crystal	space group	method	remark	result
Cd2SrK2S4	C2/m	GGA-PBEsol	doubtful	directionally averaged hole effective mass (harmonic mean) 0.967 m0
Cd8S6TeSe	Pm	r2SCAN+D3(BJ)-ATM	-	directionally averaged hole effective mass (harmonic mean) 0.392 m0
MgHgSi2Sb4	I-4	TASK	-	directionally averaged hole effective mass (harmonic mean) 0.158 m0
YLi2SbTe4	P2/m	r²SCAN	-	directionally averaged hole effective mass (harmonic mean) 0.237 m0
K2FCl	R-3m	GGA-PBEsol	doubtful	directionally averaged hole effective mass (harmonic mean) 1.925 m0
CaMgSi2P4	I-4	r²SCAN	-	directionally averaged hole effective mass (harmonic mean) 0.507 m0; maximum zone-centre vibrational frequency of the computational cell 509.6 cm⁻¹
BiBa2SbO5	P21	GGA-PBEsol	doubtful	directionally averaged hole effective mass (harmonic mean) 1.986 m0
Sr2H4Se3S	Cm	r2SCAN+D3(BJ)	-	directionally averaged hole effective mass (harmonic mean) 0.770 m0; maximum zone-centre vibrational frequency of the computational cell 2671 cm⁻¹; enthalpy of mixing ΔH_mix from the P-3m1 end members SrH2S2 and SrH2Se2 1.257 meV atom⁻¹